GGA-PBEsol gives VRu7 in P-6m2 a stiffness matrix element C33 of 636.6 GPa, a stiffness matrix element C44 of 187.0 GPa, a Hill-averaged Poisson ratio of 0.256, an aggregate compressional wave velocity V_P of 7.018 km s⁻¹, a polycrystalline transverse sound velocity of 4.022 km s⁻¹ and a Θ_D (elastic) of 561.9 K.